crystal  case  theory  remark  BE(Ir 4f7/2) relative to the Fermi edge with single-line experimental calibration [eV]  Ir 4f7/2 binding energy shift relative to the substrate peak [eV]
bare Ir(111)  surface Ir atom (bonded to 9 Ir, and to O of the adsorbate; 0.1 Å above the adsorbate-free surface's top heavy atom) beside intact adsorbed tBuOH, coverage 0.98 per nm²  RPBE ΔSCF on r2SCAN+rVV10 geometries  its lab check passed, but had no case like this  60.59  -0.21